rutile (O2Ti), Ga_Ti-Al_Ti pair, charge -1, spin 1/2, about C1 symmetry, nucleus: Al with 6 O at 1.86 to 1.96 Å, part of the defect, 1.96 Å from the atom with the most spin; PBEsol on HSE06 geometries (remark: this charge is never the stable one); ²⁷Al C_Q: -3.30 MHz; site spin magnetisation (Voronoi-cell integration): -0.004 electrons
alpha-Al2O3, Zr_Al-Mg_Al pair, charge -1, spin 1/2, about C1 symmetry, nucleus: Al with 6 O at 1.78 to 2.00 Å, 3.62 Å from the atom with the most spin; HSE06; ²⁷Al C_Q: -6.60 MHz; EFG asymmetry (V_xx − V_yy)/V_zz: 0.36; site spin magnetisation (Voronoi-cell integration): 0.004 electrons; N_s↑ − N_s↓ in the atom's PAW sphere: 0.003 electrons; p-orbital spin population in the atom's PAW sphere: 0.002 electrons; N_d↑ − N_d↓ in the atom's PAW sphere: 0.001 electrons
wurtzite AlN (space group P63mc), Fe on Al's site, charge -1, spin 2, about Cs symmetry, nucleus: Al with 4 N at 1.84 to 1.91 Å, 3.11 Å from the atom with the most spin, mean of 2 alike; r²SCAN on HSE06 geometries; ²⁷Al C_Q: -4.27 MHz; site spin magnetisation (Voronoi-cell integration): 0.010 electrons